DFT results

crystal, system, theory, ionization potential [eV]
MgCaF4, "(001) surface slab, thickness ≈ 8 Å, indices referred to the ordered cell, Br substituted for the outermost F", hybrid DFT (HSE06), 7.90